## interstitial O in a stack of amorphous HfO2 between W(110) electrodes, 2.2 Å from the electrode's outer plane at interface 2, 8.8×10¹³ per cm²
hybrid DFT (HSE06) results
remark: one site in one model; includes another atom's leaving its site; includes a wider rearrangement of the stack; not checked against measurements
defect formation energy at the electrode Fermi level, referenced to O2 molecules: -4.65 eV

## interstitial hydrogen in an amorphous HfO2 stack between TaN(001) electrodes, enriched by 4.8 O per nm², 1.8 Å from the outermost atomic plane of the electrode at interface 1, 8.0×10¹³ cm⁻²
DFT (r2SCAN) results
remark: one site in one model; not checked against measurements
defect formation energy at the electrode Fermi level, referenced to H2 molecules: 0.28 eV

## interstitial nitrogen in an amorphous HfO2 stack between TiN(111) electrodes, enriched by 5.2 O per nm², 1.6 Å from the outermost atomic plane of the electrode at interface 1, 8.6×10¹³ cm⁻²
DFT (PBEsol) results
remark: one site in one model; the defect moves or rebonds away from this site; includes a wider rearrangement of the stack; not checked against measurements
defect formation energy at the electrode Fermi level, referenced to N2 molecules: -3.43 eV

## interstitial H in a stack of monoclinic HfO2(001) sandwiched between TaC(001) electrodes, 1.9 Å from the outermost atomic plane of the electrode at interface 1, 7.5×10¹³ cm⁻²
DFT (PBEsol) results
remark: one site in one model; not checked against measurements
defect formation energy at the electrode Fermi level, referenced to H2 molecules: -0.16 eV

## Al on Zr's site in a stack of monoclinic ZrO2(010) between TiN(001) electrodes with 5.5 more O per nm², distance to the outermost electrode plane 8.4 Å, interface 1, in ZrO2 (monoclinic), coordination 7 O, sheet density 9.2×10¹³ cm⁻²
hybrid DFT (HSE06) results
remark: one site in one model; a hybrid's energy for a metal is a doubtful reference; not checked against measurements
formation energy at the Fermi level of the electrode, with fcc Al and hcp Zr as reservoirs: 2.87 eV

## Si_Al in the TaN(001)/a-Al2O3/TaN(001) stack with 4.8 excess O per nm², 2.9 Å from the outermost electrode plane at interface 1, site bonded to 4 O, 8.0×10¹³ cm⁻²
LAK results
remark: one site in one model; includes a wider rearrangement of the stack; not checked against measurements
formation energy at the electrode's Fermi level (against Si and fcc Al): 1.65 eV

## F on C's site in a stack of monoclinic HfO2(001) between Ti3AlC(001) electrodes, 2.1 Å inside the electrode from interface 1, at a site bonded to 6 Ti, 7.5×10¹³ per cm²
DFT (PBEsol) results
remark: one site in one model; includes a wider rearrangement of the stack; not checked against measurements
formation energy at the electrode's Fermi level (against F2 molecules and graphite): -1.08 eV

## oxygen interstitial in a TiN(001)/amorphous Ta2O5/TiN(001) sandwich with 5.2 additional oxygen atoms per nm², 1.8 Å from the outermost atomic plane of the electrode at interface 1, 8.6×10¹³ cm⁻²
LAK results
remark: one site in one model; includes a wider rearrangement of the stack; not checked against measurements
defect formation energy at the electrode Fermi level, referenced to O2 molecules: -1.58 eV

## C-for-O substitution in a metal-insulator-metal structure of orthorhombic Hf0.5Zr0.5O2 with TiN(111) contacts, 1.4 angstrom from the electrode's outer atomic plane at interface no. 1, bonding partners 3 Ti and 1 Zr, 6.3×10¹³ per square centimetre
DFT (r2SCAN) results
remark: one site in one model; the defect moves or rebonds away from this site; not checked against measurements
formation energy at the electrode Fermi level, referenced to graphite and molecular O2: 3.64 eV

## interstitial O in a stack of monoclinic HfO2(010) between Mo(110) electrodes with 5.6 more O per nm², 10.1 Å from the electrode's outer plane at interface 1, in the monoclinic HfO2, 9.4×10¹³ per cm²
hybrid DFT (HSE06) results
remark: one site in one model; the defect moves or rebonds away from this site; includes a wider rearrangement of the stack; a lone defect's would differ; only one void was searched; not checked against measurements
defect formation energy at the electrode Fermi level, referenced to O2 molecules: -1.32 eV

## Al_Si in the TiN(001)/a-SiO2/TiN(001) stack with 1.7 excess O per nm², 2.1 angstrom from the electrode's outer atomic plane at interface no. 1, bonding partners 1 N and 3 O, 8.6×10¹³ per square centimetre
DFT (r2SCAN) results
remark: one site in one model; not checked against measurements
formation energy at the electrode's Fermi level (against fcc Al and Si): -1.48 eV

## N at the position of one O atom in amorphous ZrO2 between Pt(111) electrodes, 1.0 angstrom from the electrode's outer atomic plane at interface no. 1, bonding partners 1 Pt and 3 Zr, 9.9×10¹³ per square centimetre
LAK results
remark: one site in one model; the defect moves or rebonds away from this site; includes a wider rearrangement of the stack; run without spin; not checked against measurements
defect formation energy for electrons exchanged with the electrode Fermi level, with respect to N2 and O2 molecules: 2.75 eV